(010)-oriented La4O4SSe2 surface in #38, top layer S (out of La4O4SSe2), then La4O4S (out of La4O4SSe2) and La4O4SSe2, from the bulk band edges
functional: HSE06
electron affinity (EA): 2.8 eV

(001)-oriented Al2N2O3SiSr surface in #19, top layer O, then SrAlO, from the bulk band edges
functional: HSE06
electron affinity (EA): 0.6 eV

(101)-oriented BeMgO4Zn2 surface in #121, top layer half a layer of Be, then O, from the bulk band edges
functional: r2SCAN
electron affinity (EA): 3.8 eV

(10-10)-oriented 10H-CSi surface in #156, top layer Si2C2 (out of Si3C3), then Si4C4, from the bulk band edges
functional: HSE06
electron affinity (EA): 3.3 eV
lab value: CSi (phase not stated): electron affinity 4 eV

(010)-oriented C12H16CuN4O4 surface in #14, top layer half a layer of H, then H, H, H, O, CO, C, C2H3, C, N, CuC2H2N2, N, C, C2H3, C, CO, O, H, H, H, 2 H and H, from the bulk band edges
functional: r²SCAN+rVV10
electron affinity (EA): 3.3 eV

(021)-oriented Al4Bi2O9 surface in #55, top layer O, then AlO, from the bulk band edges
functional: HSE06
electron affinity (EA): 2.9 eV

(01-12)-oriented Au3Rb3Sb2 surface in #166, top layer half a layer of RbAu, then Rb, from the bulk band edges
functional: HSE06
electron affinity (EA): 1.4 eV

(001)-oriented defect chalcopyrite In2Te4Zn surface, top layer half a layer of In, then 2 Te, from the bulk band edges
functional: r²SCAN+rVV10
electron affinity (EA): 3.7 eV